{"compound": "MnNaP", "space_group": "P4/nmm, #129", "system": "(100)-oriented surface, film thickness 9.4 Å", "method": "GGA-PBE", "magnetic moment [μB/atom]": 0.64}